InUI6 [R-3]
functional: r2SCAN+U
closest In–I contact distance: 2.96 Å
closest U–I contact distance: 3.14 Å

SrCaSn4 [F-43m], 119Sn Mössbauer spectrum
functional: r²SCAN
Sn Mössbauer isomer shift with respect to CaSnO3 or SnO2: 2.46 mm/s
quadrupole splitting ΔEQ of Sn: -0.78 mm/s
electric field gradient (EFG) Vzz at tin nuclei: 9.43 ×10²¹ V/m²
electric field gradient asymmetry η at the tin nucleus: 0.00

Zr3Au2 [P4/mmm]
functional: r²SCAN
product of resistivity and electron mean free path along the least favourable axis: 26.2 ×10⁻¹⁶ Ω m²
current spin polarization: -1 %

SrZnBiF [P4/nmm]
functional: r²SCAN
formation energy per atom: -1.86 eV/atom

AgFe2F8 [C2/m]
functional: r2SCAN+U
hole effective mass mh* at 24° to the [101] axis: 2.6 m_0
b-axis hole mass mh,b: 6.1 m_0

HfCr6Ge6 [Amm2]
functional: r²SCAN
net magnetization: 0.00 μ_B/atom

LuAuGe [P63mc]
functional: r²SCAN
perceptual lightness L*: 79
CIELAB a*: -1
CIELAB b*: -5
CIELAB chroma: 5

Cs2LuScS4 [P-3m1]
functional: r2SCAN+rVV10
electric field gradient (EFG) Vzz at cesium nuclei: -20.7 ×10²¹ V/m²
electric field gradient asymmetry η at the cesium nucleus: 0.00
absolute value of the nuclear quadrupole coupling constant of cesium: 1.72 MHz
highest NQR transition frequency for Cs: 0.368 MHz
electric field gradient (EFG) Vzz at lutetium nuclei: 3.21 ×10²¹ V/m²
electric field gradient asymmetry η at the lutetium nucleus: 0.00